Calculated properties

Crystal	Space group	System	Functional	Remark	Result
TaSnSSe3	-	sheet	GGA-PBEsol	doubtful	work function 5.21 eV
PtNiRu2	P4mm	-	r²SCAN	doubtful	density of states N(E) averaged over approximately E_F ± 0.4 eV 1.149 states/eV per atom
orthorhombic perovskite YGaO₃	-	point defect S_O (4-fold site), 1 in 24	vdW-DF-cx	doubtful: it includes the strain energy of another functional's geometry	substitution energy 4.29 eV
MgCr₆P₄	P-6m2, #187	point defect Cr_P[0] (9-fold site), 33-atom cell	LDA	-	density of states N(E) averaged over approximately E_F ± 0.4 eV 1.049 states/eV per atom; cell spin magnetic moment 0.004 μB; largest atomic spin magnetic moment 0.002 μB
Sr2Ca2Bi2S	I4/mmm	(100) surface, 7.8 Å film	HSE12	doubtful: it includes the strain energy of another functional's geometry	surface energy γ 0.69 J/m²
MgAl₂Se₄	-	point defect Cd_Al in a sheet, 1 in 8	LDA	doubtful	work function 6.03 eV
(10-11)-oriented CoCu surface	R-3m, #166	8.5 Å film	GGA-PBEsol	-	avg. NN distance r_NN 2.413 Å; film thickness measured between the outermost atomic centers 7.915 Å; minimum atomic pair distance r_min 2.363 Å
Ba2BiSbO6	C2/m	(010) surface, 12.0 Å film	r²SCAN	-	surface energy γ 0.89 J/m²
In₂Al₈As₅Sb₅	P1, #1	point defect Si_As (site 2 of 5), 1 in 10	TASK	-	calculated max. energy gap near E_F 1.555 eV; calculated HOMO-LUMO energy gap ΔE_HL 0.000 eV
Mg2LaSi2	P4/mmm	neutral Si-on-Mg antisite, 40-atom cell, from the pure elements	MS1	doubtful: it includes the strain energy of another functional's geometry	defect formation energy 1.45 eV
YCuAl₂	C2/m, #12	point defect v_Y[0] (20-fold site), 36-atom cell	HSE	-	density of states N(E) averaged over approximately E_F ± 0.4 eV 0.445 states/eV per atom
(101)-oriented Sc₅CuZn₄ surface	P4/mmm, #123	9.6 Å film	GGA-PBEsol	-	surface energy γ 1.69 J/m²
Ti₇As₂S₂	Imm2, #44	point defect Se_S, 1 in 6	LDA	-	density of states N(E) averaged over approximately E_F ± 0.4 eV 0.690 states/eV per atom
ordered Zr₀.₃₇₅Ti₀.₆₂₅Si	Pm, #6	-	GGA-PBEsol	-	density of states N(E) averaged over approximately E_F ± 0.4 eV 0.377 states/eV per atom
Rh₂WO₆	P4₂/mnm, #136	point defect Cr_W, 1 in 4	HSE	-	density of states N(E) averaged over approximately E_F ± 0.4 eV 0.034 states/eV per atom; cell spin magnetic moment 0.000 μB; largest atomic spin magnetic moment 2.118 μB
SrCr₂As₂	I4/mmm, #139	point defect v_Cr[0], 25-atom cell	PBEsol+DMFT	not the ground state	long-time d-shell moment in the paramagnet (maximum over sites) 2.554 μB; largest instantaneous d-electron local moment 3.086 μB